Computed values

diffusion of the interstitial H along the coincidence interface of NiAl(110) with Ru(0001), matched at 8:15 surface cells, rotated by 30°, Ru strained by -0.2% and -2.2%
functional: r2SCAN
remark: this method missed its lab check; an idealized interface
segregation energy from the same defect in bulk NiAl (negative if bound): -0.60 eV